{"compound": "hexagonal Ta2MoN3", "space_group": "P-62m", "method": "HSEsol", "calculated band gap [eV]": 0.00}
{"compound": "tetragonal La2Cu3MnGe4", "space_group": "P-4m2", "system": "neutral La vacancy (V_La), 30-atom host supercell", "method": "DFT-r2SCAN", "density of states within about 0.4 eV of the Fermi level [states/eV per atom]": 0.368, "spin polarisation near the Fermi level [%]": 14.42, "net spin moment of the cell [μB]": 11.4, "largest spin moment on one atom [μB]": 3.904}
{"compound": "hexagonal Ni2AgIn", "space_group": "P-6m2", "system": "Zn dopant on an In site (Zn_In) (9-fold site), site fraction 1/9", "method": "DFT-PBEsol", "density of states within about 0.4 eV of the Fermi level [states/eV per atom]": 0.975}
{"compound": "hexagonal MnCu4In", "space_group": "P63mc", "system": "(10-10) facet, thickness t = 12.7 Å", "method": "DFT-r2SCAN", "surface energy [J/m²]": 1.43}